DFT results

Calculations on Rb5Li3O4 (space group P-43m, no. 215) with PBEsol (remark: doubtful: the cell and its end members may not have kept one structure) yield a ΔE_mix vs. Fm-3m Li2O and Fm-3m Rb2O of 396.1 meV per atom.
With HSE06, we obtain for RbLi7O4 (space group P-43m, no. 215) (remark: doubtful: the cell and its end members may not have kept one structure) a ΔE_mix vs. Fm-3m Li2O and Fm-3m Rb2O of 320.5 meV per atom.